Calculated properties

HSE06 predicts that Ba2ZrTaO6 (Fm-3m) has a calculated band-gap energy of 0.00 eV.
PBEsol predicts that HfVGa (P4/nmm) has a cell volume per atom of 16.4 Å³/atom.